Computed values

With transition-state theory on ωB97M-V//r2SCAN+rVV10, we obtain for the reaction O-H* + SiH3Me → O-SiH2Me* + H2 (SiH3Me = methylsilane) on SiOCH model surface of methylated a-SiO₂ (2.8 Si-CH₃/nm², 1.4 OH/nm²) (1.45 nm² surface unit cell, gas-phase pressure of 10 Pa) (remark: r2SCAN+rVV10 missed its lab check on sticking probabilities; one patch of a glass that a learned potential made; the slab may have a lower form) a log10 of the net rate per site in s⁻¹ at 150 °C, ignoring competing reactions of -14.6, a log10 of the net rate per site in s⁻¹ at 250 °C, ignoring competing reactions of -11.7, a log10 of the net rate per site in s⁻¹ at 350 °C, ignoring competing reactions of -9.7 and a log10 of the net rate per site in s⁻¹ at 450 °C, ignoring competing reactions of -8.2.